DFT results

Calculations on a silver-on-tantalum substitution in ferroelectric lithium tantalate (R3c) with r2SCAN yield a silver Bader net charge at a total defect charge of +4 of 1.38 e, a silver Bader net charge at a total defect charge of 0 of 1.61 e, a silver Bader net charge at a total defect charge of -1 of 1.47 e, a silver Bader net charge at a total defect charge of -2 of 1.33 e, a silver Bader net charge at a total defect charge of -3 of 1.09 e and a silver Bader net charge at a total defect charge of -4 of 0.73 e.